Calculated properties

crystal, space group, system, functional, remark, result
TaP, "I41md, No. 109", "isolated 1.14 nm thick (001) slab, 8 atomic layers, unlike faces with the top one Ta-terminated, with 9 H atoms/nm² adsorbed in an ordered layer on the top face, 300 K, current along the more conductive in-plane <100> axis", PBEsol on rescaled r²SCAN geometries, not checked against measurements, ballistic conductance per unit width G/W 6.98 G₀/nm; area-normalized ballistic conductance 0.477 ×10¹⁵ S/m²; ballistic conductance per area normalized to the bulk value 9.36; conductivity relative to bulk at the same constant relaxation time 6.88
TaSi2, "P6222, No. 180", "isolated 1.13 nm thick (10-11) slab, 29 atomic layers, both faces Si-terminated and cut 0.67 Å above the next Si layer, 300 K, current along [1-210]", PBEsol + non-self-consistent spin-orbit coupling on rescaled r²SCAN geometries, not checked against measurements, width-normalised ballistic conductance for a chemical potential shift of -0.2 eV 4.14 G₀/nm; width-normalised ballistic conductance for a chemical potential shift of -0.1 eV 3.54 G₀/nm; width-normalised ballistic conductance for a chemical potential shift of +0.1 eV 2.78 G₀/nm; width-normalised ballistic conductance for a chemical potential shift of +0.2 eV 2.15 G₀/nm
TiSi2, "Cmcm, No. 63", "isolated 2.25 nm thick (010) slab, 16 atomic layers, both faces Si-terminated and cut 1.99 Å above the next Ti layer, 300 K, current along [001]", PBEsol on rescaled r²SCAN geometries, not checked against measurements, ballistic conductance per unit width G/W 13.4 G₀/nm; area-normalized ballistic conductance 0.464 ×10¹⁵ S/m²; ballistic conductance per area normalized to the bulk value 1.21; conductivity relative to bulk at the same constant relaxation time 1.07
Pt2Si, "I4/mmm, No. 139", "isolated 0.61 nm thick (112) slab, 3 atomic layers, 300 K, current along [11-1]", PBEsol on rescaled r²SCAN geometries, not checked against measurements, width-normalised ballistic conductance for a chemical potential shift of -0.2 eV 5.02 G₀/nm; width-normalised ballistic conductance for a chemical potential shift of -0.1 eV 5.22 G₀/nm; width-normalised ballistic conductance for a chemical potential shift of +0.1 eV 6.27 G₀/nm; width-normalised ballistic conductance for a chemical potential shift of +0.2 eV 6.91 G₀/nm
PdSi, "Pnma, No. 62", "isolated 1.84 nm thick (001) slab, 24 atomic layers, both faces Si-terminated and cut 0.73 Å above the next Pd layer, 300 K, current along [010]", PBEsol + non-self-consistent spin-orbit coupling on rescaled r²SCAN geometries, not checked against measurements, width-normalised ballistic conductance for a chemical potential shift of -0.2 eV 11.9 G₀/nm; width-normalised ballistic conductance for a chemical potential shift of -0.1 eV 11.4 G₀/nm; width-normalised ballistic conductance for a chemical potential shift of +0.1 eV 10.9 G₀/nm; width-normalised ballistic conductance for a chemical potential shift of +0.2 eV 11.0 G₀/nm
Al3Cu2, "P-3m1, No. 164", "isolated 2.91 nm thick (10-10) slab, 25 atomic layers, both faces Al-terminated, 300 K, current along [0001]", RPBE on rescaled r²SCAN geometries, not checked against measurements, width-normalised ballistic conductance for a chemical potential shift of -0.2 eV 15.2 G₀/nm; width-normalised ballistic conductance for a chemical potential shift of -0.1 eV 14.2 G₀/nm; width-normalised ballistic conductance for a chemical potential shift of +0.1 eV 14.7 G₀/nm; width-normalised ballistic conductance for a chemical potential shift of +0.2 eV 14.4 G₀/nm